DFT results

B3LYP-D4/C-PCM with no outer waters predicts that aqueous-phase [Mn(HNO3)(OH)(H2O)4]2+ (octahedral, quintet, ligand bound by 1 O, protonated at O; ligand, in any protonation state: nitrate) has a Mn–O bond distance to the ligand of 2.327 Å, a d(Mn–OH) of 1.822 Å, a shortest Mn–O(aqua) bond length of 1.982 Å and a longest Mn–water bond distance of 2.137 Å.